First-principles data

1. Fe2PtPd (No. 47), (110) facet, 6.5 Å film: GGA-PBEsol calculated electronic band gap 0.00 eV